Computed values

Σ29(730)[001] symmetric tilt GB in fcc Rh
functional: DFT (PBEsol)
remark: the same calculation in r2SCAN missed its lab check
grain-boundary energy, γGB: 1.806 J m-2